rupture of the silicon–oxygen bond of the low-k organosilicate model compound Si(CH$_3$)(OH)$_2$-OSiH$_3$ by HF in an aqueous medium, no further explicit waters, etchant at 1 mol/L, associative path | ωB97M-V/SMD//B3LYP-D4 (remark: this method missed its lab check; the change with temperature is unreliable) | ΔG‡(80 °C, largest rise from reactants or any earlier minimum) 103.4 kJ mol⁻¹ | base-10 logarithm of the per-bond Eyring rate in s⁻¹ at 80 °C and an etchant concentration of 1 mol L⁻¹ -2.4
orthorhombic (Pca2_1) ZrO$_2$(001) ferroelectric capacitor with W(110) electrodes at zero bias, 8 cation planes thick, bcc W strained to fit the film, abrupt single-domain model, polarization counted from cubic fluorite, with 1/2 O removed and 1/2 N added for each outermost cation at its top interface, polarized toward the top interface, planes counted from the interface that the polarization points away from | r2SCAN+rVV10 (remark: not checked against measurements) | N(E$_F$) in cation plane 7 0.0083 per eV per cation | N(E$_F$) in cation plane 8 0.14 per eV per cation
amorphous Ta$_{75}$Si$_{25}$ with one added Sb atom, initial guess: largest voids, structure relaxed, mean across sites | DFT-r2SCAN (remark: a learned potential made the glass) | Bader charge of Sb at its equilibrium site -0.90 e | Bader volume of Sb at its equilibrium site 22.1 Å³ | local moment on the Sb atom at its resting site 0 Bohr magnetons | nearest-neighbor distance of Sb in the relaxed structure 2.66 Å
MoP (space group P-6m2), free-standing (11-20) nanofilm (thickness 0.65 nm), thickness: 4 atomic layers, top-side adsorbate: ordered O at 5.6 atoms/nm², temperature: 300 K, transport direction: [0001] | DFT-r2SCAN (remark: not checked against measurements; a lower magnetic state may have been missed; magnetic here, unlike the bulk, perhaps spuriously; functionals differ widely on its moments; very sensitive to the Fermi level; another spin state competes) | width-normalized ballistic conductance at ΔE$_F$ = -0.2 eV 4.31 G₀/nm | width-normalized ballistic conductance at ΔE$_F$ = -0.1 eV 3.49 G₀/nm | width-normalized ballistic conductance at ΔE$_F$ = +0.1 eV 4.04 G₀/nm | width-normalized ballistic conductance at ΔE$_F$ = +0.2 eV 5.01 G₀/nm
GaP (space group F-43m), lattice Ga atom given an initial recoil energy, single 14.3 eV recoil event, 4 P nearest neighbours, 144-atom supercell at 0 K, initial velocity ~3° from [111] and 3° from the vector to one of those neighbours, aimed to miss the P atom 2.4 Å ahead by 0.1 Å | RPBE on r2SCAN geometries (remark: not checked against measurements) | stored defect energy after relaxation 6.21 eV
polar orthorhombic Hf$_{0.5}$Zr$_{0.5}$O$_2$ doped with 6.25% La (cation-site basis) with both compensating (1.56%) and uncompensated (3.12%) vacancies on the O sites, zero stress, one Hf$_{15}$Zr$_{15}$La$_2$O$_{61}$ SQS supercell, coherent switching, oxygen moving across the cation planes, Pbcm pathway | DFT-PBEsol (remark: not checked against measurements) | ΔE$_{sw}$ (switching barrier) 122.3 meV per formula unit | total energy change on polarization reversal with the dopant configuration frozen 10.0 meV per formula unit | half the switched polarization along c 63.3 μC/cm2
α-quartz SiO$_2$ (space group P3$_2$21), Si-site vacancy neighboring substitutional Zr on the Si site ($\mathrm{V_{Si}}$–$\mathrm{Zr_{Si}}$), M$_{tot}$ = 1 μ_B at q = -1, M$_{tot}$ = 0 μ_B at q = -2 | DFT-r2SCAN (remark: the same atoms are lower as another defect; it has rearranged away from the named sites; such values missed their lab check) | Franck–Condon relaxation energy in charge state -1 after a vertical transition from charge state -2 1.36 eV | HR factor, q = -1, starting at the q = -2 geometry 38 | accepting-mode phonon energy ħΩ for charge state -1, along the -1/-2 configuration coordinate 29 meV | Franck–Condon relaxation energy in charge state -2 after a vertical transition from charge state -1 1.67 eV | HR factor, q = -2, starting at the q = -1 geometry 42 | accepting-mode phonon energy ħΩ for charge state -2, along the -1/-2 configuration coordinate 34 meV
gas-phase dissociative electron attachment e⁻ + SnMe3(NiPr2) → SnMe3 + NiPr2⁻ | PBE0-D3(BJ)//ωB97X-D3(BJ) (remark: not checked against measurements) | E$_{th}$ (thermochemical, 0 K) 1.88 eV
InGaZnO4 (R3m) with Te on 11.1% of the Ga sites (1.4×10²¹ cm⁻³), crystal with Ga and Zn in separate layers, periodic array of neutral dopants, at the undoped r2SCAN lattice, site symmetry m, no spin-orbit coupling | TASK on r2SCAN geometries (remark: not checked against measurements; another form is close in energy, and other methods may prefer it; one dopant per cell can't show mixed charge states) | number of delocalized host-band carriers per dopant atom 0.00
Cu (space group Fm-3m), Ta-S complex formed by replacing two Cu atoms with one Ta and one S, 4.56 Å pair in a 108-site cell, parent sites 4.37 Å apart, 2 host atoms common to both first shells | DFT-r2SCAN | shortest S-Cu interatomic distance 2.44 Å | distance of the sulfur atom from its nominal lattice position 0.17 Å
Ag at one Si site 0.3 Å deep in the Si-terminated C49-TiSi$_2$(021) slab, a shortest, c intermediate, b longest axis | BEEF-vdW on rescaled rev-vdW-DF2 geometries (remark: the same calculation in rev-vdW-DF2 missed its lab check on pure metals; the real surface would probably be partly covered by its own adatoms) | substitutional energy of Ag at the Si site (μ_Ag and μ_Si from the pure solids) 0.35 eV | segregation energy ΔE$_{seg}$ referenced to a like site 5.1 Å beneath the surface (negative values favour this site) -1.18 eV
(2×1) Si$_{0.5}$Ge$_{0.5}$(100) with one hydrogen atom chemisorbed on each atom of the surface dimers, etch step (*Ge)(*Si)Ge(OH)2 + H2O(g) → (*Ge)Ge(OH)3 + *SiH (H2O breaking the Ge-Si back bond; once the site has reacted with 1 H2O), reacting Ge with initial Ge–O 1.79, 1.80 Å, Ge–Si 2.40 Å and Ge–Ge 2.44 Å, 2.40 Å bond cleaved, 1.22 nm² supercell | r2SCAN+rVV10 (remark: its k-points omit Γ, so the gap may be too wide; one random arrangement of the alloy) | HOMO level of the slab before the etch step (E$_{vac}$ = 0) -5.06 eV | lowest unoccupied level of the slab relative to the vacuum level before reaction -3.37 eV
[Ga(C$_2$H$_8$N$_2$)$_3$]3+ (solvent: water), octahedral, singlet, ligand bound by 6 amine N; ligand, in any protonation state: ethylenediamine | B3LYP-D4/C-PCM with no outer waters | maximum harmonic frequency ω$_{max}$ 3533 cm-1
polar orthorhombic (Pca21) ZrO$_2$ with Sn on 6.25% of the cation sites, (111) layer, -2% biaxial strain, one quasi-random Zr$_{30}$Sn$_2$O$_{64}$ structure, lowest polarization-inversion path found with no constraint on the path, 32 formula units | r2SCAN+rVV10 | cell volume per cation at the saddle point 33.28 Å³ | calculated band gap (at the transition state) 4.27 eV
hydroxylated anatase TiO$_2$(001) at a terminal OH coverage of 4.7 nm⁻², C atom (in C6H15O3Ti; bonded to H, O and 2 C; one of 2 alike) of the adsorbed product of the step O-Ti(OiPr)3* + H2O → O-Ti(OH)(OiPr)2* + iPrOH (earlier: Ti(OiPr)4 binds at O-H and loses OiPr as iPrOH), θ = 0.78 nm⁻² | HSE06 ΔSCF on r2SCAN+rVV10 geometries (remark: not checked against measurements; the real surface's full reconstruction is left out; the product may have lower forms) | core-level C 1s binding-energy shift (relative to C bonded to H, O and 2 C in gaseous Ti(OiPr)4) -0.17 eV
Si(100)(2×1) with two H atoms per dimer (one on each Si), etch step (*Si)2(*SiH)Si• + SF6(g) → (*Si)2(*SiH)SiF + SF5(g) (the dangling bond taking F from SF6), in-plane cell area of 1.18 nm² | transition-state theory on HSE06-D3(BJ)//r2SCAN+rVV10 with a ωB97M-V cluster correction (remark: r2SCAN+rVV10 missed its lab check on barriers; semilocal DFT tends to lower or remove radicals' barriers) | log base 10 of the number of barrier crossings per second per open site from the gas at 25 °C and 1 Torr -5.1 | log base 10 of the number of barrier crossings per second per open site from the gas at 250 °C and 1 Torr -1.3 | log base 10 of the number of barrier crossings per second per open site from the gas at 600 °C and 1 Torr 1.0 | log10(k/s⁻¹) for barrier crossing from the adsorbed state at 25 °C 2.0 | log10(k/s⁻¹) for barrier crossing from the adsorbed state at 250 °C 7.0
wurtzite GaN (space group P63mc), interstitial Mo, charge +2, spin 1, about Cs symmetry, nucleus: Ga with 3 N at 1.81 to 2.07 Å, 1 Mo at 2.31 Å and 1 Ga at 2.73 Å, 2.31 Å from the atom with the most spin | DFT-HSE06 (remark: the isotropic part lacks core polarization) | ⁶⁹Ga A-tensor eigenvalue of least magnitude -107 MHz | intermediate-magnitude principal value of the ⁶⁹Ga hyperfine tensor -108 MHz | largest-magnitude principal value of the ⁶⁹Ga hyperfine tensor -112 MHz
H-terminated 4H-SiC(000-1) (one H per top C) with 9.2 H per nm² replaced by Br, removal of one surface atom as SiBr(g), cell area 0.98 nm² | RPBE//r2SCAN+rVV10 (remark: not checked against measurements; a rebuilt layer, which a real surface needn't reach; an upper bound; on the hexagonally stacked one of this polytype's two terraces) | removal energy at the easiest site found, with any ligands taken from the surface 3.00 eV
polar Pca2₁ phase of Hf$_{0.5}$Zr$_{0.5}$O$_2$ with 12.5 cat.% Pr and compensating vacancies on 3.12% of O sites, cell and ions relaxed to zero stress, single Hf$_{14}$Zr$_{14}$Pr$_4$O$_{62}$ SQS cell | DFT-r2SCAN (remark: not checked against measurements) | Hill-averaged bulk modulus 190 GPa | shear modulus (Voigt–Reuss–Hill average) 85 GPa
fluorine incorporated in place of oxygen in the amorphous InGaZnO$_4$ network, O site originally coordinated by Ga (1.83 Å) and two Zn (1.93 and 1.96 Å) | HISS (remark: a learned potential made the glass; not checked against measurements; one site in one model; one of its charges may have a lower form; the ion has left its site, so it's more like an interstitial near a neutral vacancy; includes a lasting rearrangement of the glass) | (1−/1+) CTL below the CBM -0.77 eV
amorphous In-Ga-Zn oxide (In:Ga:Zn = 3:1:1), O atom (bonded to 2 In and 1 Ga; 3.46 Å from the defect) at interstitial H (charge +1; as a hydroxyl; nearest metals In at 2.6 Å, Ga at 2.7 Å, In at 2.7 Å, In at 2.8 Å and In at 2.8 Å) | HSE06 on r2SCAN geometries (remark: such values missed their lab check; a learned potential made the glass) | C_Q (e²qQ/h) of ¹⁷O 5.43 MHz
pyridine adsorbed on GaAs(100)-(2×2), ending in As dimers with one H each, adsorbed without dissociation, 0.78/nm² | RPBE-D3//r2SCAN+rVV10 (remark: not checked against measurements) | adsorption energy (negative if bound) -0.44 eV
SnF$_4$(001) slab, reaction Sn* + F* + Hacnac(g) → Sn(acnac)* + HF(g) (acnac = 4-iminopent-2-en-2-olate) at a top Sn atom (originally bonded to 6 F), cell area 1.65 nm² | r2SCAN+rVV10 (remark: not checked against measurements) | ΔE$_{rxn}$ for the ligand-uptake step -0.79 eV
monoclinic HfO$_2$ (space group P2$_1$/c), substitutional Ca on the Hf site neighboring substitutional C on the O site ($\mathrm{Ca_{Hf}}$–$\mathrm{C_{O}}$), charge -1, spin 1/2, on the O site with 3 Hf at a mean 2.08 Å, about C1 symmetry, nucleus: Ca with 6 O at 2.20 to 2.41 Å, part of the defect, 2.93 Å from the atom with the most spin | r2SCAN on HSE06 geometries (remark: the isotropic part lacks core polarization) | A$_{iso}$(⁴³Ca) 1.02 MHz | anisotropic ⁴³Ca hyperfine constant b (A∥ = a + 2b) -0.06 MHz
non-crystalline In–Ga–Zn oxide with [In]:[Ga]:[Zn] = 3:2:1, Ga atom (bonded to 4 O; 3.42 Å from the defect) at an O vacancy (charge +2; the missing O was bonded to 1 Ga and 3 Zn; nearest metals Zn at 2.4 Å, Zn at 2.5 Å, Zn at 2.6 Å, Ga at 2.7 Å and In at 3.1 Å) | LAK on r2SCAN geometries (remark: such values missed their lab check; a learned potential made the glass) | ⁷¹Ga quadrupolar coupling constant C_Q 20.9 MHz
bulk PbF2 (space group Fm-3m), etch reaction PbF2(s) + H(Me2amd)(g) → PbF(Me2amd)(g) + HF(g) (Me2amd = N,N'-dimethylacetamidinate) | r2SCAN+rVV10 | ΔE$_{rxn}$ per atom removed (overall reaction) 2.64 eV
(CH3)2NNH2 adsorbed on the Mo(110) surface precovered with 4.5 × 10^14 N(CH3)2/cm², slab area 1.12 × 10⁻¹⁴ cm² per cell | rev-vdW-DF2 (remark: the layer rearranges into a higher form than its reference, and a lower one may exist) | shortest N-Mo distance (adsorbate N, surface Mo) 2.37 Å | longest carbon-nitrogen bond length in the adsorbate 1.46 Å | intramolecular N–N bond length of the adsorbed species 1.45 Å
SrO (space group Fm-3m), cleavage on the (210) plane, cut between atomic planes 1.15 Å apart, with Sr and O outermost on both sides | DFT-r2SCAN (remark: not checked against measurements; may depend on the slab's thickness) | Griffith work of fracture after relaxation in a 1×1 in-plane cell (both fracture surfaces together) 1.964 J m-2
adsorbate-free W(110), C atom (bonded to H, 2 C and Pt, and to W of the surface) of intact adsorbed Pt(MeCp)Me3, θ = 0.88 nm⁻² | r2SCAN+rVV10 (remark: partly dissociated, with a bond stretched by over 18%; at best metastable, as a reacted form is lower) | C–H bond length 1.09 Å | smallest bonded C–C distance 1.51 Å | longest C-C bond distance 1.55 Å | C–Pt bond length 2.21 Å | C(adsorbate)-W(surface) bond distance 2.34 Å | height above the topmost non-hydrogen atom of the adsorbate-free surface 2.4 Å
non-crystalline In–Ga–Zn oxide with [In]:[Ga]:[Zn] = 1:4:1, O atom (neighbours Ga at 1.95 Å (which has 4 O), Ga at 2.02 Å (5 O), Zn at 2.03 Å (4 O), Ga at 2.09 Å (5 O); 2.08 Å from the defect) at an O vacancy holding one H (charge -1; as H on metal; the missing O was bonded to 1 In, 1 Ga and 2 Zn; nearest metals Zn at 1.9 Å, Zn at 2.0 Å, Ga at 2.2 Å, In at 2.2 Å and Ga at 3.4 Å) | LAK on r2SCAN geometries (remark: such values missed their lab check; a learned potential made the glass; metals trap two of the electrons, and in HSE06 such forms are almost never as stable as charge +1; includes a lasting rearrangement of the glass) | C_Q (e²qQ/h) of ¹⁷O 1.78 MHz | asymmetry parameter η of the electric field gradient tensor 0.31
diamond (C), Mg on a lattice site neighboring B on a lattice site ($\mathrm{Mg_{C}}$–$\mathrm{B_{C}}$), charge 0, spin 1/2, about Cs symmetry, nucleus: C with 4 C at 1.48 to 1.55 Å, 1.48 Å from the atom with the most spin | r2SCAN on HSE06 geometries | Voronoi spin population of the atom -0.002 electrons
a-GaZnO (Ga:Zn = 1:1), Zn atom (bonded to 4 O; to 5 O without the defect; 3.79 Å from the defect) at an O vacancy (charge +2; the missing O was bonded to 1 Ga and 2 Zn; nearest metals Zn at 1.9 Å, Ga at 2.4 Å, Zn at 2.4 Å, Ga at 2.7 Å and Zn at 2.8 Å) | DFT-r2SCAN (remark: not checked against measurements; a learned potential made the glass; without the cell's charged background, about 0.2 eV higher per unit of positive charge; with the core hole its sign may differ) | initial-state Zn 1s binding energy relative to the average for zinc in the defect-free film 0.60 eV | ΔE$_B$(Zn 1s, initial state) with respect to the same site in the defect-free cell 0.50 eV